Compound & Space group & Functional & Result \\
\hline
TlUF6 & Fm-3m & r2SCAN+U & ΔHf -3.3 eV/atom \\
Nb2Mo3 & P4/mmm, No. 123 & r²SCAN & C11 415 GPa; C12 146 GPa; C13 144 GPa; C33 411 GPa; C44 64.2 GPa; C66 70.1 GPa \\